{"compound": "GaAs", "system": "Ga(As)–C(As) complex, charge +1", "method": "DFT-r2SCAN", "remark": "the ground state's spin is unsure", "Bader charge of one Ga atom 1.1 Å from the defect center [e]": 0.64, "Bader charge of one Ga atom 2.0 Å from the defect center [e]": 0.03, "⟨q_Bader⟩ over 2 Ga atoms at 2.9 Å from the defect centre [e]": 0.82, "⟨q_Bader⟩ over 2 As atoms at 3.3 Å from the defect centre [e]": -0.64, "⟨q_Bader⟩ over 2 Ga atoms at 3.3 Å from the defect centre [e]": 0.50, "Bader charge of one Ga atom 3.8 Å from the defect center [e]": 0.82}